Crystal, Space group, Case, Theory, Remark, Result, lab value
monoclinic Ga3SiCN3, No. 6, at 600 kelvin, r²SCAN, -, median heat-carrier MFP 260 nm; median group speed of heat-conducting phonon modes 4.5 km/s; median phonon scattering time for heat-carrying modes 49 ps, -
LaCuW2O8, P-1, -, r²SCAN, -, highest polar longitudinal optical phonon frequency 953 cm^-1, -
Ca3P2, C2/m, electrons, HSE06+SOC, -, thermoelectric power (TEP) at 600 K with doping of 1e+18 per cubic centimetre -731 μV/K; thermoelectric power (TEP) at 600 K with doping of 1e+19 per cubic centimetre -533 μV/K; thermoelectric power (TEP) at 600 K with doping of 1e+20 per cubic centimetre -336 μV/K; thermoelectric power (TEP) at 600 K with doping of 1e+21 per cubic centimetre -149 μV/K, -
trigonal Zr2N2S, No. 164, -, r²SCAN, -, electronic dielectric constant 8.57; lattice contribution to the permittivity ε_latt 15.4; refraction index 2.93; birefringence Δn 0.031; R (below Eg) 0.241; electronic polarisability 12.5 Å³ per formula unit, -
Cu3NbTe3Se, R3m, -, r²SCAN+rVV10 and r²SCAN, -, elastic tensor component C11 78.5 GPa; elastic tensor component C12 24.9 GPa; elastic tensor component C13 20.7 GPa; elastic tensor component C33 65.2 GPa; elastic tensor component C44 24.7 GPa; elastic tensor component C14 1.6 GPa, -
Sr2GdCu2RuO8, P4/mbm, -, r²SCAN, -, "single-axis rms displacement u_rms (Sr, 0 K) 0.042 angstrom; single-axis rms displacement u_rms (Gd, 0 K) 0.031 angstrom; single-axis rms displacement u_rms (Cu, 0 K) 0.038 angstrom; single-axis rms displacement u_rms (Ru, 0 K) 0.030 angstrom; single-axis rms displacement u_rms (O, 0 K) 0.059 angstrom", -
monoclinic Ga3AsSe3, No. 8, -, r²SCAN, signs depend on the cell's orientation, second-order non-linear optical coefficient d32 -52.8 pm/V; second-order non-linear optical coefficient d11 41.5 pm/V; second-order non-linear optical coefficient d13 -35.2 pm/V; second-order non-linear optical coefficient d31 17.5 pm/V; second-order non-linear optical coefficient d12 -16.4 pm/V; second-order non-linear optical coefficient d33 9.83 pm/V, -
monoclinic Ge2TeS2, No. 9, -, r²SCAN and r²SCAN+rVV10, signs depend on the cell's orientation, lattice contribution to the linear electro-optic coefficient r62 6.39 pm/V; lattice contribution to the linear electro-optic coefficient r21 7.37 pm/V; lattice contribution to the linear electro-optic coefficient r11 6.59 pm/V; lattice contribution to the linear electro-optic coefficient r53 -0.49 pm/V; lattice contribution to the linear electro-optic coefficient r31 0.45 pm/V; lattice contribution to the linear electro-optic coefficient r13 -0.77 pm/V, -
rhombohedral InAl3(BO3)4, No. 155, n-type conduction, r²SCAN+SOC, -, thermoelectric power (TEP) at 900 K with doping of 1e+18 per cubic centimetre -568 μV/K; thermoelectric power (TEP) at 900 K with doping of 1e+19 per cubic centimetre -371 μV/K; thermoelectric power (TEP) at 900 K with doping of 1e+20 per cubic centimetre -185 μV/K; thermoelectric power (TEP) at 900 K with doping of 1e+21 per cubic centimetre -54 μV/K, -
SnGeSe2, Pmc21, -, r²SCAN and r²SCAN+rVV10, signs depend on the cell's orientation, linear electro-optic coefficient r33 -8.54 pm/V; linear electro-optic coefficient r42 -1.56 pm/V; linear electro-optic coefficient r23 -1.54 pm/V; linear electro-optic coefficient r13 -0.94 pm/V; linear electro-optic coefficient r51 -0.80 pm/V, -
RbPaF6, Cmme, electrons, HSE06+SOC, "The electrons are so heavy that they may hop rather than move in bands, which the calculation assumes", thermoelectric power (TEP) at 600 K with doping of 1e+18 per cubic centimetre -796 μV/K; thermoelectric power (TEP) at 600 K with doping of 1e+19 per cubic centimetre -598 μV/K; thermoelectric power (TEP) at 600 K with doping of 1e+20 per cubic centimetre -399 μV/K; thermoelectric power (TEP) at 600 K with doping of 1e+21 per cubic centimetre -193 μV/K, -
InRhO3 perovskite, -, -, r²SCAN+SOC, "The undoped crystal's own electrons and holes change the coefficient by 10 μV/K or more up to 10¹⁹ per cm³ at 900 K, and the second set's often at heavier doping and lower temperature too. Those values, of which some even have their sign reversed, hang on the gap, and on giving electrons and holes the same relaxation time. r2SCAN usually makes a gap too narrow. HSE06 gives these bands a gap of 2.17 eV", intrinsic carrier density at 600 K 3.6e+16 cm⁻³; intrinsic carrier density at 900 K 1.9e+18 cm⁻³, -
Li2AgSn, F-43m, -, r²SCAN, -, electron-phonon coupling parameter λep 0.36; percentage of the electron-phonon coupling constant λ from the three lowest branches 43 %; critical temperature for superconductivity 0.00 K; anisotropic superconducting transition temperature 0.00 K; γ (with electron-phonon mass enhancement) 3.3 mJ/(K² mol of formula units); N(EF) for both spins 0.26 per eV per atom, -
Ga2Se2S, Cc, -, r²SCAN, signs depend on the cell's orientation, linear electro-optic coefficient r33 5.54 pm/V; linear electro-optic coefficient r13 -2.88 pm/V; linear electro-optic coefficient r51 -1.70 pm/V; linear electro-optic coefficient r23 -1.51 pm/V; linear electro-optic coefficient r42 -1.08 pm/V; linear electro-optic coefficient r11 0.98 pm/V, -
WSi2O6, C2/c, -, r²SCAN+U, has imaginary modes, most negative phonon frequency -13 cm^-1; highest phonon frequency ω_max 1212 cm^-1; highest zone-center longitudinal optical phonon frequency 1212 cm^-1, -
tetragonal Al2WO6, No. 136, n-type conduction, r²SCAN+SOC, -, highest power factor normalised by the relaxation time at 300 K 5.1 ×10¹⁰ W/(m K² s); highest power factor normalised by the relaxation time at 600 K 14 ×10¹⁰ W/(m K² s); highest power factor normalised by the relaxation time at 900 K 22 ×10¹⁰ W/(m K² s), -
Ca2Al2O5, Ima2, -, r²SCAN, -, a-axis CTE at 300 K 22.0 ×10⁻⁶ K⁻¹; linear thermal expansion coefficient αb at 300 K 0.7 ×10⁻⁶ K⁻¹; αc(300 K) 6.3 ×10⁻⁶ K⁻¹, -
orthorhombic CuInZrTeSe2, No. 63, -, r²SCAN+rVV10, "has imaginary modes; may be too low, without LO-TO splitting", highest phonon frequency ω_max 234 cm^-1, -
Ag8Te3Se, P1, -, r²SCAN+SOC, "The undoped crystal's own electrons and holes change the coefficient by 10 μV/K or more up to 10¹⁹ per cm³ at 600 K and up to 10²⁰ at 900 K, and the second set's often at heavier doping and lower temperature too. Those values, of which some even have their sign reversed, hang on the gap, and on giving electrons and holes the same relaxation time. r2SCAN usually makes a gap too narrow. HSE06 gives these bands a gap of 0.56 eV", intrinsic carrier density at 300 K 4.3e+16 cm⁻³; intrinsic carrier density at 600 K 2.2e+18 cm⁻³; intrinsic carrier density at 900 K 1e+19 cm⁻³, -
BeP2, C2/c, -, r²SCAN, -, "average linear thermal expansivity at T = 300 K 5.1 ×10⁻⁶ K⁻¹; mean αL (300–1000 K) 7.0 ×10⁻⁶ K⁻¹; αL (full QHA, 300 K) 5.2 ×10⁻⁶ K⁻¹; Grüneisen parameter γ at 300 K 0.74; thermal pressure coefficient γV at 300 K 1.4 MPa/K; zero-point volume expansion 0.87 % of volume", -
orthorhombic yttrium manganate, -, -, HSE, -, electronic dielectric constant 4.92; refraction index 2.22; birefringence Δn 0.085; R (below Eg) 0.143; electronic polarisability 7.69 Å³ per formula unit, "YMnO3 (hexagonal, P63cm): refractive index 4 (far infrared, 15 to 50 cm-1, far-infrared transmission)"
tetragonal Cs3CoBr5, No. 140, -, r²SCAN+U+rVV10 and HSE06, -, band center of the strongest IR absorption 240 cm^-1; IR intensity of the most intense mode 163 km/mol; total integrated IR intensity 495 km/mol; highest polar longitudinal optical phonon frequency 256 cm^-1, -
Gd3FeO6, Cmc21, -, r²SCAN+U and HSE06, -, elastic tensor component C44 52.4 GPa; elastic tensor component C55 47.2 GPa; elastic tensor component C66 47.2 GPa, -
ZnInPS, R3m, at 300 K, r²SCAN, -, ω at 50% κph accumulation (100 nm grains) 61 cm^-1; ω at 90% κph accumulation (100 nm grains) 104 cm^-1, -